{"compound": "otherwise H-terminated Si(110)", "system": "band of the bend of SiH bonded to three Si (4 modes per cell) beside the reacting site before the step AsH3(g) → AsH2* + H* (at two bonded surface atoms (bare Si and bare Si)), 1.3 nm² cell", "method": "DFT-PBEsol", "intensity-weighted average harmonic wavenumber [cm^-1]": 590}
{"compound": "amorphous In-Ga oxide (In:Ga = 1:5)", "system": "O atom (bonded to 1 In and 2 Ga; 2.94 Å from the defect) at interstitial H (charge -1; as a hydroxyl; nearest metals Ga at 2.3 Å, Ga at 2.8 Å, Ga at 2.8 Å, Ga at 2.8 Å and Ga at 3.2 Å)", "method": "HSE06 on r2SCAN geometries", "remark": "such values missed their lab check; a learned potential made the glass; the structure isn't a minimum in HSE06; metals trap two of the electrons, and in HSE06 such forms are almost never as stable as charge +1", "¹⁷O QCC (C_Q) [MHz]": 6.34}
{"compound": "polar orthorhombic (Pca21) HfO2 with La on 12.5% of the cation sites and compensating vacancies on 3.12% of the O sites, with the dopants filling adjacent cation planes in turn, normal to the polar phase's c axis", "system": "stress-free, Hf28La4O62 cell, single domain, axis 1 the long one and 3 along the polarization as counted from fluorite", "method": "DFT-r2SCAN", "remark": "not checked against measurements; the polar phase is strongly distorted", "e33 [C/m²]": -0.91, "e31 [C/m²]": -0.68, "e32 [C/m²]": -0.88, "e15 [C/m²]": -0.03, "e24 [C/m²]": 0.45}
{"compound": "aqueous reaction of the HF₂⁻ ion with Ti(OH)₃-NHTi(OH)₃ (a model cluster for the oxidised surface of titanium nitride) that breaks the Ti–N bond", "system": "3 further explicit waters, etchant at 1 mol/L, a path on which the metal first binds the new group", "method": "B3LYP-D4/C-PCM", "remark": "this method missed its lab check; the metal has fewer neighbors than in many solids, so may react far more easily than its film; the metal may hold too few waters; ωB97M-V's barriers on metals are below measured ones; forms with a further bridge, which can be much lower, were left out", "G(top) − G(bottom) at 25 °C for the two points that set the ωB97M-V barrier [kJ mol⁻¹]": 13.4}
{"compound": "monoclinic HfO2", "space_group": "P21/c", "system": "Ta on Hf's site next to interstitial N, charge -3, spin 1/2, about C1 symmetry, nucleus: Hf with 7 O at 2.06 to 2.20 Å, 3.38 Å from the atom with the most spin", "method": "r2SCAN on HSE06 geometries", "atomic spin population (Voronoi partitioning) [electrons]": 0.016}
{"compound": "bare (001) surface of C54-TiSi₂", "system": "surface Si atom (bonded to 2 Si and 3 Ti, and to N of the adsorbate; 0.1 Å below the adsorbate-free surface's top heavy atom) beside intact adsorbed NH, coverage 0.64 per nm²", "method": "r2SCAN+rVV10", "remark": "the thin slab distorts; the surface is metastable, as it has a lower form", "shortest Si–Si bond [Å]": 2.43, "largest bond length d(Si–Si) [Å]": 2.45, "minimum Si–Ti bond length [Å]": 2.54, "length of the longest silicon–titanium bond [Å]": 2.65, "d(Si–N_ads) [Å]": 1.84}
{"compound": "amorphous Ga-Zn oxide (Ga:Zn = 2:1)", "system": "O atom (bonded to 3 Ga and 1 Zn; 3.51 Å from the defect) at an O vacancy holding two H (charge 0; as two H on metals; the missing O was bonded to 2 Ga and 1 Zn; nearest metals Ga at 1.7 Å, Zn at 1.8 Å, Ga at 2.1 Å, Ga at 3.0 Å and Ga at 3.3 Å)", "method": "DFT-r2SCAN", "remark": "not checked against measurements; a learned potential made the glass; with the core hole its sign may differ", "ΔEB(O 1s, initial state) with respect to the pristine-film O average [eV]": 0.76, "initial-state chemical shift of the O 1s XPS binding energy from the same atom's defect-free value [eV]": -0.44}
{"compound": "aqueous-phase hydrolysis of the Si-O linkage by water in the SiF₃-OSi(OH)₃ cluster representing SiO₂", "system": "2 further explicit waters, in pure water, associative path", "method": "ωB97M-V/C-PCM//B3LYP-D4", "remark": "this method missed its lab check", "ΔG(separated reactants → reactant complex) at 25 °C [kJ mol⁻¹]": 8.7, "Gibbs energy of activation Δ‡G for TS1 measured from the isolated reactants (formation of the Si-O bond, 25 °C) [kJ mol⁻¹]": 24.5, "Gibbs free energy of the first intermediate (adduct) relative to the separated reactants at 25 °C [kJ mol⁻¹]": 9.6, "Gibbs energy ΔG of transition state 2 (transfer of hydrogen) relative to the infinitely separated reactants at 25 °C [kJ mol⁻¹]": 18.2, "ΔG(separated reactants → adduct Int2) at 25 °C [kJ mol⁻¹]": 19.8, "TS3 free energy referenced to the free reactants (H transfer, 25 °C) [kJ mol⁻¹]": 36.1}
{"compound": "fluorinated α-Al2O3(0001), with 10.2 F per nm²", "system": "reaction Al* + 3 F* + iPrOH(g) → Al vacancy + AlF2(OiPr)(g) + HF(g) at a top Al atom (originally bonded to 3 F and 3 O), in a rebuilt form of the surface, 1.37 nm² cell", "method": "HSE06-D3(BJ)//r2SCAN+rVV10", "remark": "r2SCAN+rVV10 missed its lab check on which materials etch; the surface has many rebuilt forms, and lower ones may exist", "overall reaction energy, normalized per atom removed [eV]": 4.99}
{"compound": "the aqueous oxidation of the Ge-Ge bond of GeH2(GeH3)-GeH3 (a cluster model of germanium) by H2O2", "system": "2 further explicit waters, etchant at 1 mol/L, one-step oxidation", "method": "ωB97M-V/SMD//B3LYP-D4", "remark": "this method missed its lab check; the change with temperature is unreliable; ωB97M-V's barriers for Ge and SiGe are far above those from measured etch rates", "ΔG‡(80 °C, largest rise from reactants or any earlier minimum) [kJ mol⁻¹]": 176.1, "decadic logarithm of the Eyring–Polanyi rate per bond in s⁻¹ at 80 °C with etchant at 1 mol dm⁻³": -13.2}
{"compound": "gaseous BMe3(NHMe2)", "system": "name: (dimethylamine)trimethylboron", "method": "ωB97M-V//ωB97X-D3(BJ)", "remark": "not checked against measurements", "ionization energy without geometry relaxation [eV]": 9.41, "adiabatic ionization potential [eV]": 8.19}
{"compound": "antiferroelectric lead zirconate", "system": "rhenium-for-lead substitution (Re(Pb)), on the 4h site with 8 O neighbours at a mean 2.73 Å", "method": "DFT-HSE06", "remark": "a further charge may be stable", "highest stable charge state [e]": 5, "lowest stable defect charge state [e]": -3}
{"compound": "CuAl₂ (copper dialuminide)", "space_group": "I4/mcm", "system": "cleavage along the (100) plane, C16 structure, a cut that shares one atomic plane's atoms between the two sides, with Al outermost on both sides", "method": "PBEsol on rescaled r2SCAN geometries", "remark": "not checked against measurements; this cut was chosen for its relaxed work, and a flat one may break fewer bonds", "rigid W_sep (both faces together, unrelaxed) [J m⁻²]": 3.45, "peak cohesive stress in unrelaxed cleavage, approximated by the stress at r2SCAN's peak-stress opening [GPa]": 18.9}
{"compound": "InP (indium phosphide)", "space_group": "F4̄3m", "system": "ordered alloy formed by replacing 1 out of every 8 P atoms with As, neutral In8P7As cell of symmetry F-43m, in shear on (111) along [11-2], other stresses relaxed", "method": "DFT-r2SCAN", "volume strain εV under 42% applied shear strain [%]": -6.2, "volume strain εV under 45.5% applied shear strain [%]": -7.7}
{"compound": "gas-phase protolysis Ni(CH2CHCH2)Cp + PH3 → Ni(PH2)Cp + CH3CHCH2", "method": "CCSD(T)//ωB97X-D3(BJ)", "remark": "the same calculation in ωB97M-V missed its lab check on transition metals' reaction enthalpies; a large T1 diagnostic", "heat of reaction ΔH at 298 K [kJ mol⁻¹]": 102.4}
{"compound": "the reaction Hf(HCl)NCl* → HfNCl* + HCl* on Hf/N-terminated HfN(100)", "method": "optB88-vdW//rev-vdW-DF2", "remark": "the same calculation in rev-vdW-DF2 missed its lab check; freeing the products takes more than this barrier; a reactant or product has no intact minimum", "reaction barrier measured from the adsorbed reactant [eV]": 0.25}
{"compound": "O₂ on the α-cristobalite SiO₂(101) facet with 4.9 NH₂ moieties per nm²", "system": "coverage 0.61 per nm², intact", "method": "RPBE-D3//r2SCAN+rVV10", "remark": "not checked against measurements; the surface is metastable, as it has a lower form", "adsorption energy E_ads (negative = exothermic) [eV]": -0.13}
{"compound": "vacuum-separated Hf₀.₅Zr₀.₅O₂ (100) slab containing 6 cation planes and constructed from the antipolar orthorhombic structure (space group Pbca)", "system": "indexed on a 10.0 × 5.2 × 5.1 Å cell, Hf and Zr in alternate planes, with 1 HF taken up on each face per 27 Å² cell", "method": "r2SCAN on r2SCAN+rVV10 geometries", "remark": "not checked against measurements", "surface energy γ (mean of both faces, relative to the crystal and free HF at 0 K) [J m⁻²]": 0.5, "ΔE vs. bulk m-phase (P21/c) and free HF at 0 K [meV per cation]": 190.3, "bulk energy of the parent phase with respect to monoclinic P21/c bulk [meV per cation]": 40.9}
{"compound": "H interstitial in amorphous Al-Sn-Zn-O (Al:Sn:Zn = 1:2:4)", "system": "charge -1, with H bonded to Zn at 1.62 Å, Zn at 1.69 Å, and 2.40 Å from the nearest O", "method": "DFT-r2SCAN", "remark": "a learned potential made the glass; this method's wavenumbers just missed their lab check", "highest H vibrational frequency in the harmonic approximation [cm^-1]": 1698, "net atomic charge of H from Bader analysis [e]": -0.41}
{"compound": "a-Si₂N₂O (1.7 NH₂ nm⁻², 3.4 OH nm⁻², 3.4 NH nm⁻²)", "system": "etch step (*O)SiF3 + HCl(g) → *OH + SiClF3(g) (HCl breaking the last Si-O back bond; once the site has reacted with 2 HF; the site also has a dative bond to *NH2), at the Si that starts bonded to F at 1.64, F at 1.64, F at 1.67, N at 1.75 and O at 1.77 Å, whose 1.77 Å bond breaks, 1.18 nm² cell", "method": "r2SCAN+rVV10", "remark": "its edge-sharing tetrahedra may be unusually reactive; one patch of a glass that a learned potential made; one site of one small amorphous model; the reference surface relaxed to a lower form; the surface is metastable, as it has a lower form", "ZPE correction to the reaction energy (separated reactants → separated products) [eV]": 0.06}
{"compound": "(111) surface of copper, initially bare, with 1.5 sulfur atoms added per square nanometer", "system": "recoil ejection of S from the surface, kick along the outward normal to the S atom, which has 3 S-Cu bonds to the surface and is outermost, 0.66 nm² cell at 0 K, one trajectory after a recoil of 5.005 eV", "method": "r2SCAN molecular dynamics", "instantaneous restoring force experienced by S at time 9.82 fs [eV/Å]": 3.22, "instantaneous restoring force experienced by S at time 22.25 fs [eV/Å]": 3.16, "instantaneous restoring force experienced by S at time 39.49 fs [eV/Å]": 1.48, "instantaneous restoring force experienced by S at time 63.18 fs [eV/Å]": 0.86, "instantaneous restoring force experienced by S at time 92.91 fs [eV/Å]": 0.37}
{"compound": "a Si dangling bond (backed by two O and one Ge) near the interface of SiO2 on Ge(001)", "system": "1.1 Å into the amorphous SiO2 from interface 2, total charge 0, reaction: Si• + H2 → Si-H + H", "method": "DFT-r2SCAN", "remark": "one path at one site in one model; the bonds that change differ from those named; the released atom ends up bonded, not free; an end point may not be fully relaxed; the path dips below its start; only H's modes are counted; the same calculation in HSE06 missed its lab check", "ΔE_ZPE‡ (forward, H) [eV]": -0.078, "zero-point energy contribution to the forward reaction barrier for deuterium [eV]": -0.056, "zero-point energy correction to the reverse barrier for hydrogen [eV]": -0.223, "ΔZPE‡_rev (D) [eV]": -0.158, "ZPE correction to the reaction energy (H) [eV]": 0.144, "zero-point energy contribution to ΔE of reaction, with deuterium [eV]": 0.102}
{"compound": "initially bare 4H-SiC(112̄0) slab + 14.9 H nm⁻²", "system": "1.07 nm² cell", "method": "r2SCAN+rVV10", "remark": "from a provisional projection", "average ICOHP of the H-C bonds for added H coordinated to 1 C [eV]": -8.07, "mean H-C bond order (ICOBI) for added H bonded to 1 C": 0.90}
{"compound": "adsorbed (CH₃)₂NNH₂ on Mo(110) with preadsorbed C₆H₆ at 1.7 per nm²", "system": "1.75 nm² cell", "method": "rev-vdW-DF2", "net Bader charge of the adsorbate [e]": -0.02, "adsorption-induced work function change [eV]": -0.54, "upper end of the adsorbate's harmonic vibrational spectrum [cm^-1]": 3276}
{"compound": "a-In-Zn-O (cation ratio In:Zn = 5:1)", "system": "In atom (bonded to 6 O; 3.92 Å from the defect) at an O vacancy with one H 3.7 Å away (charge -1; as H on metal; the missing O was bonded to 3 In; the metals nearest to the vacant site are In at 1.9 Å, In at 2.0 Å, In at 2.4 Å, In at 2.7 Å and Zn at 4.0 Å)", "method": "HSE06 on r2SCAN geometries", "remark": "such values missed their lab check, which had only other elements; a learned potential made the glass; the structure isn't a minimum in HSE06; it may ionize in a larger cell; metals trap two of the electrons, and in HSE06 such forms are almost never as stable as charge +1", "indium-115 quadrupolar coupling C_Q [MHz]": 147}
{"compound": "wurtzite AlN", "space_group": "P63mc", "system": "Y on Al's site next to interstitial H, charge 0, spin 1/2, about Cs symmetry, nucleus: Y with 1 H at 2.15 Å and 5 N at 2.16 to 2.90 Å, part of the defect, 2.15 Å from the atom with the most spin", "method": "DFT-HSE06", "remark": "this charge is never the stable one; the isotropic part lacks core polarization", "isotropic HFCC of ⁸⁹Y [MHz]": 5.35, "A_dip(⁸⁹Y) (A∥ = A_iso + 2A_dip) [MHz]": -6.29}
{"compound": "V_As near the interface of Al₂O₃ with cation-terminated In₀.₅Ga₀.₅As(001)", "system": "7.9 Å into the In0.5Ga0.5As from interface 1, the upper cation-terminated (001) face of In0.5Ga0.5As against Al2O3", "method": "DFT-HSE06", "remark": "one site in one model; one charge is only metastable; the defect moves or rebonds away from this site; this method missed its lab check", "thermodynamic charge transition level ε(-1/-3) referenced to the In₀.₅Ga₀.₅As valence band maximum [eV]": 1.07, "thermodynamic charge transition level ε(-2/-3) referenced to the In₀.₅Ga₀.₅As valence band maximum [eV]": 0.98}
{"compound": "reaction Al(acac)Cl* → Al(acac)* + Cl* on Al/Cu-terminated η2-CuAl(001) (axes b < c < a)", "system": "acac: acetylacetonate", "method": "optB88-vdW//rev-vdW-DF2", "remark": "this method puts whole depositions too far uphill", "ΔE_rxn (species adsorbed separately) [eV]": 0.53}
{"compound": "wet chemical oxidation of the Ga-Sb bond in GaSb (cluster model Ga(OH)₂(H₂O)-SbH₂) by aqueous H₂O₂", "system": "3 further explicit waters, etchant at 1 mol/L, multistep oxidation", "method": "ωB97M-V/SMD//B3LYP-D4", "remark": "this method missed its lab check; B3LYP-D4 and ωB97M-V disagree, so the saddle may be misplaced; probably too high, as this functional overestimates saddles with a long O-O bond; the metal has fewer neighbors than in many solids, so may react far more easily than its film; the metal may hold too few waters; ωB97M-V's barriers on metals are below measured ones", "decadic logarithm of the Eyring–Polanyi rate per bond in s⁻¹ at 25 °C with etchant at 1 mol dm⁻³": -5.8}
{"compound": "reaction Ir(Me-amd)(CO)* → Ir(Me-amd)* + CO* on Si-terminated IrSi(011) (axes b < a < c) precovered with 15.3 Si per nm²", "system": "1.57 nm² cell, Me-amd: N,N'-dimethylacetamidinate", "method": "r2SCAN+rVV10//rev-vdW-DF2", "remark": "this method puts whole depositions too far uphill; the surface itself rearranges; the layer rearranges into a higher form than its reference, and a lower one may exist; the layer is metastable", "ΔE_rxn (species adsorbed separately) [eV]": -0.28}
{"compound": "periclase (magnesium oxide)", "system": "nitrogen–vacancy complex (N(O)–V(Mg)), charge +1, spin 1, about Cs symmetry, nucleus: Mg with 5 O at 1.94 to 2.16 Å and 1 N at 2.17 Å, 2.17 Å from the atom with the most spin", "method": "DD-PBE0 on HSE06 geometries", "²⁵Mg quadrupolar coupling constant CQ [MHz]": 3.81, "atomic spin population (Voronoi partitioning) [electrons]": 0.024}
{"compound": "cadmium-doped GaAlAs₂ (P-4m2) containing 3.4×10²⁰ cm⁻³ of substitutional Cd_Ga (3.12% of that sublattice)", "system": "ordered alloy, periodic array of neutral dopants, at the undoped r2SCAN lattice, no spin-orbit coupling", "method": "DFT-r2SCAN", "remark": "the same calculation in HSE06 missed its lab check", "calculated shift in bandgap energy from the undoped to the doped crystal (host-like band edges) [eV]": -0.039}